Computed values

| crystal | symmetry | system | method | defect formation enthalpy ΔHf [eV] |
|---|---|---|---|---|
| Pt3SnBi2 | P63/mmc, No. 194 | neutral missing Pt atom, Pt-rich | r2SCAN+rVV10 | 0.52 |
| Ba2PdHfO6 | Fm-3m, No. 225 | neutral missing O atom, O-rich | r²SCAN | 2.67 |